First-principles data

RPBE gives a single Mo adatom at a B step (with a triangular microfacet) of Ag(111) (remark: the same calculation in r2SCAN+rVV10 missed its lab check on barriers; the adatom is metastable, as it's lower once it enters or rearranges the surface) an Ed on the upper terrace (hop mechanism) of 0.017 eV, a diffusion barrier for hopping along the lower step edge of 0.249 eV, a hopping barrier for interlayer transport down the step, measured from the upper-edge site of 0.378 eV, an Ehrlich–Schwoebel barrier for hopping (step-descent saddle energy minus terrace saddle energy) of 0.344 eV, a step-edge exchange barrier for downward transport, referenced to the adatom at the upper edge of 0.068 eV and a Schwoebel barrier for exchange at the step edge (descent saddle less terrace saddle) of 0.034 eV.
r2SCAN+rVV10 predicts that a single Bi atom adsorbed at an A-type, square-microfaceted step of Rh(111) (remark: this method missed its lab check on barriers; the slab's magnetism may be an artefact) has an Ed on the upper terrace (hop mechanism) of 0.195 eV, a diffusion barrier for hopping along the lower step edge of 0.436 eV, a hopping barrier for interlayer transport down the step, measured from the upper-edge site of 0.530 eV, an Ehrlich–Schwoebel barrier for hopping (step-descent saddle energy minus terrace saddle energy) of 0.486 eV, a step-edge exchange barrier for downward transport, referenced to the adatom at the upper edge of 0.744 eV and a Schwoebel barrier for exchange at the step edge (descent saddle less terrace saddle) of 0.701 eV.